With DFT-r2SCAN, we obtain for B3Ga5P8 (space group R3m, no. 160) a V/N of 17.0 Å3/atom.